DFT results

Calculations on KBF4 [P-421c] with r²SCAN yield a highest longitudinal piezoelectric stress constant of 0.27 C m⁻² and a d$_{h}$ of 0.0 pC/N.
With HSE06 with spin-orbit coupling, we obtain for K$_{2}$CuP [Cmcm, #63] a computed VBM–CBM gap of 1.9 eV.
Calculations on davemaoite (calcium metasilicate) [Pm$\bar{3}$m, #221] with r²SCAN yield a magnetization M of 0.0 μB per atom.
With r²SCAN, we obtain for LiHfCu4 [F-43m] a computed VBM–CBM gap of 0.0 eV.
Calculations on LaSbTe [P4/nmm, #129] with r²SCAN yield a formation enthalpy of -1.5 eV per atom.
With r²SCAN, we obtain for AlGeTe [R$\bar{3}$m, #166] a highest hole effective mass in any crystal direction of 0.93 m_0, a splitting between the top two valence bands at the VBM of 0.52 eV, a minimum CB to CB+1 separation ΔE$_{min}$ around the CBM of 1.19 eV, a minimum splitting between the top two valence bands near the VBM of 0.42 eV and an average in-plane hole effective mass (r2SCAN) of 0.93 m_0.
With r²SCAN, we obtain for cotunnite-type ZrO2 [Pnma] a formation enthalpy of -3.7 eV per atom. In experiments on ZrO2 (monoclinic, P21/c), the formation enthalpy is -1101 kJ/mol, or -3.804 eV/atom.
Calculations on LuY$_{2}$Al [P4/mmm, #123] with GGA-PBEsol yield a 300 K nanowire resistivity for a square cross section 8 nm on a side of 57.0 micro-ohm cm.
Calculations on MnGeS$_{2}$ [P4/mmm, #123] with r2SCAN+rVV10 yield a crystallographic density D$_{x}$ of 4.40 g cm⁻³, a formation energy with respect to competing phases of 95 meV atom⁻¹, a cohesive energy of the solid of 4.04 eV per atom and an electronic DOS g(E$_{F}$) of 0.00 per eV per atom.
Calculations on SrThN$_{2}$ [I4$_{1}$/amd, #141] with r2SCAN+rVV10 yield a computed minimum vertical gap between the valence and conduction bands of 0.89 eV.
Calculations on NaScTe$_{2}$ [R$\bar{3}$m, #166] with r2SCAN+rVV10, harmonic yield a min ω$_{opt}$(Γ) (r2SCAN, < 0 if imaginary) of 95 cm⁻¹, an ω$_{max}$(Γ) (r2SCAN, no LO-TO splitting) of 249 cm⁻¹, a DFT (r2SCAN) frequency of the lowest-lying period-doubling lattice mode (imaginary taken as negative) of 36 cm⁻¹, a softest unstable phonon frequency calculated with the r2SCAN functional (negative, or 0 if there is none) of 0 cm⁻¹, a maximum phonon frequency (r2SCAN) of 258 cm⁻¹ and a phonon DOS centroid (r2SCAN) of 127 cm⁻¹.
With r2SCAN+rVV10, we obtain for NaAlSe$_{2}$ [I$\bar{4}$2d, #122] a magnetization M of 0.0 μB per atom.
With GGA-PBEsol, we obtain for LuAlTe [P4/nmm, #129] an average volume per atom of 24 Å³ per atom.
Calculations on cadmium sulphate [Cmcm, #63] with r2SCAN+D4 yield a crystallographic density D$_{x}$ of 4.46 g cm⁻³ and a formation energy with respect to competing phases of 6 meV atom⁻¹. Experimentally, CdSO4 (orthorhombic, Pmn21) has a density of 4.691 g/cm³.
Calculations on LiAuTe [P6$_{3}$mc, #186] with r2SCAN+rVV10 yield a magnetization M of 0.0 μB per atom.
Calculations on A15 Nb3Pt [Pm-3n] with GGA-PBEsol yield a logarithmically averaged phonon energy ħω_log of 13.4 meV, a London penetration depth λ$_{L}$ in the clean limit of 108 nm, a clean-limit coherence length of 5 nm, a superconducting gap variation over the Fermi surface of 26 % and an electron–phonon coupling constant times mean square phonon energy of 397 meV².